DFT results

With LAK on r2SCAN geometries, we obtain for an In atom (bonded to 6 O; 3.22 Å from the defect) at an O vacancy holding one H (charge +1; as H on metal; the missing O was bonded to 3 In; nearest metals In at 2.0 Å, In at 2.2 Å, In at 2.2 Å, Ga at 3.0 Å and Zn at 3.1 Å) in amorphous indium gallium zinc oxide with an atomic ratio of In:Ga:Zn = 4:2:3 (remark: such values missed their lab check, which had only other elements; a learned potential made the glass) a QCC C_Q for In-115 of -264 MHz.

With HSE06 (partly with r2SCAN force constants) + T-matrix and Boltzmann transport, we obtain for iron on the aluminum site in wurtzite AlN (P6_3mc) (neutral defect with 5 unpaired electrons, directionally averaged) (remark: the same calculation in r2SCAN missed its lab check; leaves out scattering by the defect's spin or reorientation) a critical defect concentration for a 10% drop in κ_L at room temperature of 9.5e+18 per cm³ and a critical defect concentration for a 50% drop in κ_L at room temperature of 1.7e+20 per cm³.

Calculations on gaseous BiBr⁺ (doublet, cation of: bismuth monobromide) with ωB97X-D3(BJ) yield a net atomic charge of bismuth in the Hirshfeld scheme of 0.91 e, a net atomic charge of bromine in the Hirshfeld scheme of 0.09 e, a Hirshfeld N_α − N_β for the Bi atom of 0.90 and a Hirshfeld N_α − N_β for the Br atom of 0.10.

With PBE0-D3(BJ), we obtain for the gas-phase reaction Ni(EtCp)2 + HF → Ni(EtCp)F + EtCpH (remark: not checked against measurements) a ΔH_298K for the reaction of 58.7 kJ mol⁻¹ and a reaction entropy at a temperature of 298 K and a pressure of 1 bar of 58 J/(mol K).